DFT-PBE predicts that InB3P4 (R3m) has an electronic DOS in a window of about ±0.2 eV centered on the Fermi energy of 0.203 states/eV per atom.